HSE run on 3C-SiC (space group F-43m), interstitial Cl (remark: a lower state may be missing; this method missed its lab check) finished: highest stable charge = 1 e, lowest stable charge = 0.00 e
r2SCAN with HSE06 band edges run on anatase titanium(IV) oxide (space group #141), ruthenium substitutional on titanium (remark: a further charge may be stable) finished: highest stable charge = 4 e